Calculated properties

With PBEsol, we obtain for cubic WYBaKO6 [F-43m] a static dielectric constant ε0 of 39.
With r²SCAN+D3(BJ), we obtain for tetragonal ReRb3O4 [I-42m] (using the Cs3ReO4 cell parameters) a static dielectric constant ε0 of 13.
Calculations on orthorhombic ordered Si0.5Ge0.5N [Pmn21] with r²SCAN yield a static dielectric constant ε0 of 9.
Calculations on trigonal WAl2O6 [P-31m] (-3.6% equibiaxial strain in (0001)) with PBEsol yield a static dielectric constant ε0 of 21.
Calculations on scheelite-type HfSiO4 [I41/a] (+2.4% biaxial strain in the (110) plane, other dimensions held) with PBEsol yield a static dielectric constant ε0 of 16. Experimentally, unstrained HfSiO4 (amorphous) has a static permittivity of 15.
With PBEsol, we obtain for tetragonal CuNaC2 [P4/mmm] (-1% [100] uniaxial strain) (remark: doubtful) a static dielectric constant ε0 of 7.
With PBEsol, we obtain for TiGeO4 [I-4m2] (-3.6% biaxial strain in the (110) plane, other dimensions held) a static dielectric constant ε0 of 16.
With BLYP, we obtain for cubic PbCaF6 [Fm-3m] (under an applied pressure of 8 GPa) a static dielectric constant ε0 of 7.
Calculations on monoclinic Bi3SbS4Te2 [Cm] with r²SCAN+D3(BJ) (remark: doubtful) yield a static dielectric constant ε0 of 65.
Calculations on tetragonal ordered Cd0.25Hg0.25Zn0.5S [I-42m] (using the MgHgZn2S4 cell parameters) with r²SCAN+D3(BJ) yield a static dielectric constant ε0 of 10.
With PBEsol, we obtain for monoclinic PbHgCs2S4 [C2] (remark: doubtful) a static dielectric constant ε0 of 14.
Calculations on orthorhombic Ba4SbI4Cl [Immm] with PBEsol (remark: doubtful) yield a static dielectric constant ε0 of 11.